Rh1 Ta5 in #123, +1% (001) biaxial strain; LDA; DOS near EF (about ±0.2 eV) 0.832 states/eV per atom
Mo1 O6 V3 in #146; r²SCAN+D3(BJ) (remark: doubtful); DOS near EF (about ±0.2 eV) 0.487 states/eV per atom; near-EF spin polarization 97.28 %; maximum local spin moment 1.552 μB